First-principles data

| formula | functional | remark | log10(k1/s⁻¹), forward step, T = 200 °C | log10(k1/s⁻¹), forward step, T = 300 °C | log10(k1/s⁻¹), forward step, T = 400 °C | log₁₀(k_−1/s⁻¹), reverse step, per site with θ = 1 for each reacting adsorbate, T = 300 °C |
|---|---|---|---|---|---|---|
| reaction Ti(N(CH3)2)2(NH2)Cl* → Ti(N(CH3)2)2(NH)Cl* + H* on N/Ti-terminated TiN(100) | harmonic transition-state theory on RPBE//rev-vdW-DF2 | - | 1.3 | 3.3 | 4.8 | 5.4 |
| O loss from adsorbed MoO(OH)Cl2 to give Mo(OH)Cl2* and O* on β-Mo2N(001) with Mo/N termination | harmonic transition-state theory on r2SCAN+rVV10//rev-vdW-DF2 | the same calculation in rev-vdW-DF2 missed its lab check on barriers; the program warned about an electronic state | -4.7 | -1.5 | 0.8 | 7.3 |